DFT results

Compound; Symmetry; Theory; Volume [Å³/atom]
NbIO6; P312; r²SCAN+D4; 15
CsRbI; R3m, rhombohedral; vdW-DF-cx; 69